Formula; Space group; Case; Theory; Remark; Result
individual Zn atom on a free-standing 1H-MoTe2 membrane with a single-atom Mo vacancy; -; -; r2SCAN+rVV10; not checked against measurements; E_b for penetration through the sheet, from the most stable site 2.21 eV
CoSi2; Fm-3m; fluorite-type structure, under a constant hydrostatic tension of 2 GPa, in shear on (001) along [110], other stresses relaxed, stress and strain counted from the hydrostatic state; r²SCAN; -; "enthalpy of deformation (1.4% strain in shear) 0.8 meV/atom; enthalpy of deformation (3.5% strain in shear) 4.8 meV/atom; enthalpy of deformation (7% strain in shear) 19.0 meV/atom; enthalpy of deformation (10.5% strain in shear) 41.0 meV/atom"
reaction Hf(N(CH3)2)(NH3)(Cp)* → Hf(HN(CH3)2)(NH2)(Cp)* on Hf/N-terminated HfN(100); -; -; optB88-vdW//rev-vdW-DF2; "the same calculation in rev-vdW-DF2 missed its lab check; only an estimate, as no saddle converged"; activation barrier relative to the adsorbed reactant 1.36 eV
Br-substituted β-Si3N4(10-10) (3.0 N nm⁻² removed from the bare surface, 3 Br added per N removed); -; in-plane supercell area: 1.32 nm2; r2SCAN+rVV10; "a rebuilt layer, which a real surface needn't reach; this coverage is unstable against its neighbours, or a lower structure was missed"; "mean atoms-in-molecules (AIM) charge by Bader partitioning for added Br with Si coordination number 1 -0.71 e; average Br–Si distance for added Br with 1 bonded Si neighbours 2.198 Å"
non-crystalline In–Ga–Zn oxide with [In]:[Ga]:[Zn] = 3:2:1; -; O atom (bonded to 2 Ga and 1 Zn at 1.82 to 2.18 Å), melt-quench model no. 5, without defects; HSE06 on r2SCAN geometries; "such values missed their lab check; a learned potential made the glass"; C_Q(¹⁷O) 4.96 MHz
a-SiO2 (4.1 OH/nm²); -; "band of the Si-O stretch of OH bonded to Si (the lower in wavenumber of 2 such; one mode per cell) at the reacting site before the step O-H* + O-Hf(NEtMe)3* → (O)2Hf(NEtMe)2* + HNEtMe (earlier: Hf(NEtMe)4 binds at O-H and loses NEtMe as HNEtMe), slab model with a cell area of 1.5 nm²"; r2SCAN+rVV10; "such values missed their lab check in r2SCAN+rVV10; one small patch, and a learned potential made the glass; less sure, as it couples to atoms that were held"; "ω_harm 915 cm-1; ν̃_harm with H replaced by ²H 918 cm-1"
bixbyite In2O3; -; Zr_In-F_i, most favourable atomic arrangement for each defect charge; r²SCAN; not checked against measurements; "P_min (q = 0), lowest principal value of the elastic dipole tensor P_ij (P > 0 for expansion) 2.7 eV; intermediate principal elastic dipole component, charge 0 (sign convention: positive = expansive) 6.6 eV; largest principal value of the elastic dipole tensor in charge state 0 (positive for lattice expansion) 7.1 eV"
C₃≡Si• centre near the nitrided SiO2/4H-SiC interfaces on the polar faces; -; 0.7 Å into the 4H-SiC from interface 1, the Si face, (0001), of 4H-SiC against nitrided SiO2, total charge 0, reaction: Si• + H2S → Si-SH + H; HSE; "one path at one site in one model; the bonds that change differ from those named; not checked against measurements"; "E_IS − E(DB⁰) − E(H2S, gas) 0.93 eV; transition-state energy, E_TS, with the bare neutral dangling bond and H2S in the gas phase as the energy zero 1.17 eV"
clean NbN(100) surface after uptake of 20.6 H atoms/nm²; -; reaction H(g) → H(surface), in-plane supercell area: 0.78 nm2; r2SCAN+rVV10; "not checked against measurements; a rebuilt layer, which a real surface needn't reach"; mean ΔE_rxn from zero up to this coverage -2.50 eV
reaction CH3OH* → CH3* + OH* on Mo(110) precovered with 1.1 PhMe per nm²; -; periodic surface cell of 1.75 square nanometres; r2SCAN+rVV10//rev-vdW-DF2; not checked against measurements; Δ_rE for separately adsorbed species -2.20 eV
diamond cubic Si; Fd-3m; Zn on Si's site next to interstitial Na, charge 0, spin 1/2, about Cs symmetry, nucleus: Zn with 4 Si at 2.29 to 2.71 Å and 1 Na at 2.50 Å, part of the defect, 2.71 Å from the atom with the most spin; DD-PBE0 on HSE06 geometries; probably depends on the cell's size; "⁶⁷Zn quadrupolar coupling constant C_Q 36.9 MHz; Voronoi spin population of the atom 0.082 electrons"
2H-MoS2; -; O_S-O_S, 2H phase, experimental lattice parameters, charge state 0, D_3h symmetry; HSE; -; "average O–Mo distance over 3 neighbors for the second of the defect's two O atoms 2.049 Å; average distance between one of the two defect O atoms and 3 neighboring Mo atoms 2.049 Å"
the gas-phase reaction Mo(N(CH3)2)4 + SiH(NH2)3 → MoH(N(CH3)2)3 + Si(NH2)3(N(CH3)2); -; "second reactant: a molecular model of a hydride on nitride; surface modeled: silicon nitride"; PBE0-D3(BJ)//ωB97X-D3(BJ); not checked against measurements; heat of reaction ΔH at 298 K 6.6 kJ/mol
amorphous InGaZnO4 with 6.9 OH per nm²; -; "band of the Ga-O stretch of O bonded to Ga and Mo (mixed with the symmetric Mo-O stretch of O bonded to Ga and Mo; the lower in wavenumber of 2 such; one mode per cell) at the reacting site after the step O-H* + O-MoO2Cl* → (O)2MoO2* + HCl (earlier: MoO2Cl2 binds at O-H and loses Cl as HCl), 1.2 nm² cell"; rev-vdW-DF2; "one small patch, and a learned potential made the glass; the product may have lower forms"; average interatomic distance in the bonds that stretch 1.884 Å
bare GaAs(110); -; "etch step *GaCl2 + Cl2(g) → *GaCl2-Cl + Cl (on 1 As), where Cl is shared with Ga (Cl2 splitting its Cl-Cl bond; once the site has reacted with 2 Cl2), 1.35 nm² cell"; rev-vdW-DF2//r2SCAN+rVV10; not checked against measurements; reaction energy from separated reactants to product -3.07 eV
clean (-111) facet of m-HfO2; -; "etch step *OH + *OH → *O + H2O(g) (H2O forming from OH and a neighbouring OH; once the site has reacted with 2 HF), in-plane supercell area: 1.31 nm2"; ωB97M-V//r2SCAN+rVV10; "not checked against measurements; a better way to the gas may need less; other bonds change too; the reference surface relaxed to a lower form"; desorption energy of the volatile product 1.95 eV
a free-standing (100) film of 6 cation layers cut from non-polar orthorhombic (Pbcn) ZrO2; -; indexed on a 5.0 × 5.6 × 5.2 Å cell, with 1 × (O replaced by NH) on each face per 29 Å² cell; r2SCAN+rVV10; "not checked against measurements; the Pbcn crystal isn't quite a minimum; it may have no barrier to the lower form; only metastable"; "out-of-plane distance between metal-ion layers 1 and 2, numbered from each free surface and averaged over the two 2.252 Å; out-of-plane distance between metal-ion layers 2 and 3, numbered from each free surface and averaged over the two 2.593 Å; out-of-plane distance between metal-ion layers 3 and 4, numbered from each free surface and averaged over the two 2.409 Å"
gas-phase dissociative electron attachment e⁻ + VH(OEt)3 → V(OEt)3 + H⁻; -; -; ωB97M-V//ωB97X-D3(BJ); not checked against measurements; thermochemical threshold at 0 K 1.37 eV
wurtzite GaN; P63mc; Ca on Ga's site next to P on N's site, charge 0, C3v symmetry, local vibrational mode: the 2nd highest of 2, mainly a stretch of Ca-P, in a phonon gap; HSE06 at r2SCAN's lattice; its lab check passed, but had no case like this; harmonic vibrational wavenumber 368 cm-1
amorphous In-Ga-Zn oxide (In:Ga:Zn = 1:3:2); -; "Ga atom (bonded to 4 O; 3.35 Å from the defect) at interstitial H (charge +1; as a hydroxyl; nearest metals Ga at 2.3 Å, Zn at 2.4 Å, Zn at 2.4 Å, Ga at 2.7 Å and Zn at 2.7 Å)"; LAK on r2SCAN geometries; "such values missed their lab check; a learned potential made the glass"; C_Q(⁷¹Ga) 13.7 MHz
the reaction Ti(N(CH3)2)3(Cp)* → Ti(CH3NCH2)(N(CH3)2)2(Cp)* + H* on Si-terminated C54-TiSi2(111) precovered with 2.8 (Cp) per nm²; -; 1.82 nm² cell; rev-vdW-DF2; -; "C-H bond length in the transition state (breaking bond) 1.71 Å; absolute value of the transition-state imaginary frequency, frozen slab 643 cm-1; q_Bader(ads) at the TS 0.18 e; ΔZPE‡ (forward) -0.13 eV"
alpha-Ga2O3; -; Ni_Ga defect, 1 × 10^20 defects per cm^3, each with charge -1 and 2 unpaired electrons, no scattering by free carriers, mean over crystal directions; r2SCAN + T-matrix and Boltzmann transport; "this method missed its lab check on dopants that give free carriers; leaves out scattering by the defect's spin or reorientation"; κ_L (300 K, defect mass perturbation only) 16.3 W/m-K
gas-phase dissociative ionization e⁻ + In(MeCp)Me → InMe⁺ + MeCp + 2 e⁻; -; -; CCSD(T)//ωB97X-D3(BJ); not checked against measurements; thermochemical threshold at 0 K 8.55 eV
substitutional Bi on the Zr site in amorphous Ru50Zr50; -; site average; r²SCAN; a learned potential made the glass; "atoms-in-molecules (AIM) charge on Bi -0.25 e; volume enclosed by the zero-flux surfaces around Bi 24.1 Å3; μ(Bi) 0 Bohr magnetons; first-neighbour distance of the Bi atom 2.80 Å"
gas-phase ligand exchange Ir(acac)(cod) + Al(CH3)3 → Ir(CH3)(cod) + Al(acac)(CH3)2; -; acac: acetylacetonate, cod: 1,5-cyclooctadiene; ωB97M-V//ωB97X-D3(BJ); "not checked against measurements; a lower saddle may exist"; TS enthalpy at 298 K relative to separated reactants (singlet pathway, step 2 of 2) -92.9 kJ/mol
O atom in an interstitial position near the boundary between orthorhombic Hf0.5Zr0.5O2(100) and amorphous Al2O3; -; 0.6 Å into the orthorhombic Hf0.5Zr0.5O2 from interface 1, bonded to 1 Al + 1 Hf + 1 O + 1 Zr at charge +2, bonded to 1 Al + 1 Hf + 1 Zr at charge -2; HSE; one site in one model; "total spin moment in charge state +1 1 Bohr magnetons; nearest-neighbor distance of the O atom, to O, charge state +1 1.311 Å; partial charge of the oxygen atom from intrinsic atomic orbitals, charge state +1 -0.24 e; Hirshfeld spin moment of the O atom carrying the most spin, charge state +1 0.55 Bohr magnetons"
bare Ti(0001); -; ordered monolayer of the carboxylic acid C7H6O2 (R-COOH → RCOO* + ½ H2, R = phenyl); rev-vdW-DF2; "this kind of calculation missed its lab check; r2SCAN+rVV10's magnetism here may be an artefact; at one density or more, a carboxylate has bent over, and binds through its carbon too; at one density or more, without spin, though the layer may be magnetic"; packing density with the lowest energy per molecule among 3.37, 3.85 and 4.49 3.37 molecules/nm²
fragmentation of adsorbed SiHCl3 into adsorbed SiHCl2 and one chlorine adatom on the Si-terminated (112) face of tetragonal MoSi2 with silicon predeposited at an areal density of 16.9 atoms/nm²; -; periodic surface cell of 1.24 square nanometres; harmonic transition-state theory on rev-vdW-DF2; "this method missed its lab check on clean surfaces' barriers; the surface itself rearranges; the layer rearranges into a lower form than its reference; the layer has a lower arrangement that the search missed; counts from the reactant's rearranged layer; the top may be too high, as its layer is in a higher form than the reactant's"; "log10(k_f/s⁻¹) at 200 °C 6.1; log10(k_f/s⁻¹) at 300 °C 7.1; log10(k_f/s⁻¹) at 400 °C 7.9"
InN (P63mc) with Si on 6.25% of the In sites (2.0×10²¹ cm⁻³); -; periodic array of neutral dopants, at the undoped r2SCAN lattice, no spin-orbit coupling; TASK on r2SCAN geometries; not checked against measurements; "doping shift ΔE_v of the lowest-energy component of the split VB edge -0.622 eV; spectral weight of the lowest sublevel of the split valence band edge 8 %; change in energy with doping of the next-to-lowest level arising from valence band edge splitting -0.039 eV; spectral weight in the next-to-lowest level arising from valence band edge splitting 77 %"
a-InZnO (In:Zn = 5:1); -; "O atom (neighbours In at 2.13 Å (which has 6 O), In at 2.24 Å (5 O), In at 2.25 Å (5 O), In at 2.31 Å (5 O); 2.89 Å from the defect) at an O vacancy holding two H (charge 0; as two H on metals; the missing O was bonded to 3 In; nearest metals In at 2.0 Å, In at 2.1 Å, In at 2.2 Å, In at 3.3 Å and Zn at 3.3 Å)"; LAK ΔSCF on r2SCAN geometries; "not checked against measurements; a learned potential made the glass"; oxygen 1s core-level binding energy minus its mean value in the film without defects 0.15 eV
a-GaZnO (Ga:Zn = 1:5); -; Ga atom (bonded to 4 O at 1.83 to 1.86 Å) (the lower in coupling of 2 such), melt-quench model no. 4, without defects; HSE06 on r2SCAN geometries; "such values missed their lab check; a learned potential made the glass"; C_Q(⁷¹Ga) -17.6 MHz
thermal ALD of TiN on N/Ti-terminated TiN(100) from Ti(N(CH3)2)2Cl2, then (CH3)2NNH2; -; doses: 10 Pa for 2 s then 100 Pa for 10 s, with 5 s purges; a mean-field microkinetic model on optB88-vdW//rev-vdW-DF2 (worse than guessing on published processes); "this model missed its lab check; the model lacks some of a nitride's states, so a lack of growth may be false; growth from the precursor alone may be false; the model has no sink for the precursor's carbon, so any that stays limits growth; no growth of TiN; that may be false, as this functional puts deposition too far uphill"; "net GPC (N, 100 °C) 0.00 atoms/nm²; net GPC (Ti, 100 °C) 0.00 atoms/nm²; net GPC (N, 200 °C) 0.00 atoms/nm²; net GPC (Ti, 200 °C) 0.00 atoms/nm²; net GPC (N, 300 °C) 0.00 atoms/nm²; net GPC (Ti, 300 °C) 0.00 atoms/nm²"